Formula & Symmetry & System & Method & Theoretical band gap [eV] & observed \\
\hline
ordered MgS$_{0.25}$Te$_{0.75}$ & #8 & ε$_{biax}$ = +2% in the (001) plane, all other strains zero & hybrid DFT (HSE06) & 2.63 & - \\
Pb$_2$TiNbO$_6$ & #123 & - & hybrid DFT (HSE06) & 0.00 & - \\
SrAuGa$_3$ & #107 & - & DFT (LDA) & 0.00 & - \\
TaWMo$_4$ & #65 & - & rev-vdW-DF2 & 0.00 & - \\
FeB-type MnB & #62 & ε$_{biax}$ = +2% in the (100) plane, all other strains zero & hybrid DFT (HSE06) & 0.00 & unstrained MnB (Pnma): band gap 0 eV (a metal, no gap) \\
AuAgInSn3 & Pmm2 & - & HISS & 0.00 & - \\
IrNiCuAl & #216 & in the IrPtCuAl lattice & HSEsol & 0.00 & - \\
SrCdIn$_2$Ge & #107 & - & hybrid DFT (HSE06) & 0.00 & - \\